First-principles data

La2CN3I (Cmmm) was studied in DFT-r2SCAN, where its r2SCAN gap without the coupling equals 1.89 eV. Sc6AsTe3Se2 (C2/m) was studied in DFT-r2SCAN, where its states at the Fermi level equals 0.49 per eV per atom. Within r²SCAN+U+rVV10, CsCuBr3 (cesium tribromocuprate(II)) (C2221) is found to have an electrons per atom (filled shells, Cs 5p) of 6.0, a band centre from the valence band top (filled shells, Cs 5p) of -6.71 eV, an electrons per atom (filled shells, Cu 3d) of 9.5, a band centre from the valence band top (filled shells, Cu 3d) of -3.23 eV, an electrons per atom (filled shells, Br 4p) of 5.5 and a band centre from the valence band top (filled shells, Br 4p) of -1.65 eV. CaCl3F12 (R3c) was studied in DFT-r2SCAN, where its nearest neighbours (Cl–F) equals 1.68 Å and its nearest neighbours (Ca–F) equals 2.25 Å.